{"compound": "TiCoIr", "space_group": "Imma", "method": "r²SCAN-L", "remark": "doubtful: it includes the strain energy of another functional's geometry", "E_f [eV atom⁻¹]": -0.4}
{"compound": "VRh", "space_group": "P4/mmm", "system": "Ru substituting for V, 1 in 16", "method": "SevenNet-l3i5 (machine-learned potential)", "substitution energy [eV]": 0.0}